Computed values

SnB2O3F2 (P31m, #157) / rVV10 / lowest q = 0 optical phonon frequency ν_opt (minus sign if imaginary) 114.5 cm-1
Ir2Cu3Al3 (P3m1), neutral Cu vacancy (next to 4 Al, 3 Cu and 4 Ir), 32-atom cell / hybrid DFT (HSE06) / electronic DOS in a window of about ±0.4 eV centered on the Fermi energy 0.286 states/eV per atom
Ti2Co8CuNi (P-4m2) / DFT (r2SCAN) (remark: doubtful) / volume 11.9 A^3/atom
ZnSnGe2O7 (C2, #5), neutral antisite Zn on the Ge sublattice, 33-site supercell, all Δμ = 0 relative to the elemental phases / r2SCAN+D3(BJ) / energy of formation 5.04 eV
Hf4MoGe3 (I4/mcm, #140), (101) face, 9.3 Å thick / PET-OMAD-S (machine-learned potential) / specific surface energy 1.91 J/m2
Ca4BiTe2I (I4/mmm), Si substituting for Bi, 1 in 4 / MACE-MPA-0 (machine-learned potential) / substitution energy E_sub 1.40 eV
ZnIn2TiO6 (R3), neutral O vacancy (3-fold site), 40-atom cell, from the pure elements / SevenNet-l3i5+D3(BJ) (machine-learned potential) / energy of formation 4.60 eV
ordered Ga0.6Al0.4P (Imm2, #44), (100) face, 5.8 Å thick / DFT (LDA) (remark: doubtful: it includes the strain energy of another functional's geometry) / specific surface energy 1.09 J/m2
Sc2CuGe2 (C2/m, #12) / vdW-DF3-opt1 / calculated band gap Eg 0.00 eV
wurtzite manganese(II) telluride, (11-20) face, 4.4 Å thick / DFT-PBEsol (remark: not the ground state) / largest on-site spin moment 4.337 Bohr magnetons
MoFe2Pt3 (P4/mmm), (110) surface, 5.7 Å film / DFT (r2SCAN) (remark: doubtful: the cells may be in different spin or electronic states, so their differences needn't come from the stated change) / magnetic moment 1.26 Bohr magnetons per atom
TiMoReS6, neutral antisite Mo on the S sublattice (next to 1 Re and 2 Ti) in a sheet, supercell size: 27 atoms / DFT (r2SCAN) / electronic DOS in a window of about ±0.4 eV centered on the Fermi energy 0.131 states/eV per atom
In3N2P (P3m1, #156), Si substituting for In (site 3 of 6), substitution level 1/18 / r2SCAN+rVV10+SOC / electronic DOS in a window of about ±0.4 eV centered on the Fermi energy 0.061 states/eV per atom
MgZn2S2Se (Cm, #8), neutral antisite S on the Se sublattice, 36-site supercell, all Δμ = 0 relative to the elemental phases / DFT-PBEsol / energy of formation -0.33 eV
Ta2NbSiC4 (P3m1, #156) / DFT (r2SCAN) / a-axis lattice constant 6.592 Å / length of lattice vector c 11.21 Å
Sc2Bi3SbTe9 (P1, #1), neutral Bi vacancy defect (site 1 of 3), supercell size: 30 atoms / HSE06+D3(BJ) / calculated largest Eg near the Fermi energy 0.778 eV / calculated HOMO-LUMO energy gap ΔEHL 0.000 eV
MgHgZn2SeS3 (Cm) / OFR2 / volume 22.3 A^3/atom
MgGa (Cmcm, #63), (001) face, 10.3 Å thick / TM (remark: doubtful: it includes the strain energy of another functional's geometry) / specific surface energy 1.11 J/m2
MgMn2P2O8F2 (P1) / B1WC / calculated largest Eg near the Fermi energy 2.813 eV / calculated HOMO-LUMO energy gap ΔEHL 2.813 eV / largest on-site spin moment 3.739 Bohr magnetons
BaHf4S8 (R-3m, #166), neutral Ar interstitial defect, 26-site supercell, all Δμ = 0 relative to the elemental phases / r2SCAN+SOC (remark: doubtful: it includes the strain energy of another functional's geometry) / energy of formation 0.46 eV
cubic zinc(II) selenide, Te substituting for Se, substitution level 1/16 / hybrid DFT (HSE06) (remark: doubtful: it includes the strain energy of another functional's geometry) / substitution energy E_sub 0.66 eV
Cr4AlTe8 (F-43m) / DFT-PBEsol / magnetic moment 0.85 Bohr magnetons per atom
Y3Ru2Zn (P4/mmm, #123), (101) face, 12.9 Å thick / HISS / calculated band gap Eg 0.00 eV
germanium(IV) sulfide (GeS2) (I-42d, #122) / DFT (r2SCAN) / a-axis lattice constant 5.654 Å / length of lattice vector c 9.036 Å [experimental value: a = 5.48, c = 9.14 Å (II)]
Zr2TiIr2In3 (Amm2, #38) / DFT (r2SCAN) / enthalpy of formation -0.67 eV/atom
L12 CrNi3 / DFT (r2SCAN) / bulk modulus B0 196 GPa
Ba2Sr8Mg (C2/m, #12), (100) face, 8.3 Å thick / DFT-PBEsol / electronic DOS in a window of about ±0.2 eV centered on the Fermi energy 1.477 states/eV per atom
Hf3Zn2 (P4/mmm, #123), (101) face, 9.5 Å thick / PET-MAD-S 1.6 (machine-learned potential) / specific surface energy 2.01 J/m2
NbMoCo4 (P-6m2, #187), neutral Mo vacancy defect, 36-site supercell, all Δμ = 0 relative to the elemental phases / DFT (r2SCAN) (remark: doubtful: the cells may be in different spin or electronic states, so their differences needn't come from the stated change) / energy of formation -1.95 eV
Mg6AuZn (I4/mmm, #139), (100) face, 4.6 Å thick / vdW-DF-C09 / WF 3.31 eV
SrRh2Bi2 (P21/m, #11) / PET-OMat-S (machine-learned potential) / volume 24.8 A^3/atom
YNbIr2Sb2 (Pmn21, #31) / PET-MAD-S 1.6+D3(BJ) (machine-learned potential) (remark: without LO-TO splitting) / highest-frequency Γ mode without LO–TO splitting 235 cm-1